Calculated properties

According to r2SCAN, amorphous As28Ge8Te40Se24 (remark: a learned potential made the glass) has a static dielectric constant of 17.6.
At the r2SCAN level, amorphous La70Ba20Hf10 oxide (remark: a learned potential made the glass) shows a static dielectric constant of 24.5.
At the r2SCAN level, amorphous Ga$_{0.55}$Zn$_{0.17}$Mg$_{0.15}$Sn$_{0.13}$O$_{1.405}$ (remark: a learned potential made the glass) shows a static dielectric constant of 12.0.
At the r2SCAN level, amorphous Zr$_{0.51}$Si$_{0.32}$Hf$_{0.17}$O$_2$ (remark: a learned potential made the glass) shows a static dielectric constant of 14.7.
According to r2SCAN, amorphous SiBO$_x$N$_y$ (Si:B = 53:47, O:N = 78:22) (remark: a learned potential made the glass) has a static dielectric constant of 4.17.
According to r2SCAN, amorphous SiZrO$_x$N$_y$ (Si:Zr = 76:24, O:N = 75:25) (remark: a learned potential made the glass) has a static dielectric constant of 7.74.
At the r2SCAN level, amorphous Si36C27H27O10 at 2.453 g/cm³ (remark: a learned potential made the glass) shows a static dielectric constant of 8.26.
According to r2SCAN, amorphous Sn$_{0.05}$Sb$_{0.12}$Te$_{0.38}$S$_{0.45}$ (remark: a learned potential made the glass) has a static dielectric constant of 24.9.